[GGA-PBEsol] germanium monosulfide, nanosheet (remark: doubtful): me* = 0.17 m_e
[GGA-PBEsol] monoclinic AuSbV2O7 (C2, monoclinic) (remark: doubtful): me* = 1.81 m_e
[LDA] Mo2Se3Te (Imm2), -3% biaxial strain in the (010) plane (remark: doubtful): me* = 0.49 m_e
[GGA-PBE] orthorhombic Si2CN4 (Aea2, orthorhombic), -1% biaxial strain in the (001) plane: me* = 0.99 m_e
[r²SCAN] tetragonal silica (I4/mmm, tetragonal), +1% biaxial strain in the (001) plane: me* = 0.61 m_e; vs experiment: SiO2 (amorphous): electron mass = 0.5 m_e (film, tunnelling effective mass, thermally grown thin oxide, Fowler-Nordheim tunnelling)
[r²SCAN] monoclinic AlScO3 (C2/m, monoclinic): me* = 1.38 m_e
[r²SCAN] CsCu2I3 (Cmcm), +0.75% biaxial strain in the (010) plane: me* = 0.28 m_e
[GGA-PBEsol] orthorhombic Sb3N5 (Cmcm, orthorhombic), -1.2% uniaxial strain along [001]: me* = 0.11 m_e